With r2SCAN ΔSCF, we obtain for an O atom (neighbours In at 2.08 Å (which has 4 O), In at 2.10 Å (5 O), In at 2.23 Å (5 O), In at 2.56 Å (6 O)) in low-density amorphous structure of InGaZnO4 at 4.75 grams per cubic centimetre (defect-free, quenched sample 1) (remark: not checked against measurements; a learned potential made the glass) a core-level O 1s binding-energy shift (relative to its element's mean in the defect-free film) of -0.06 eV.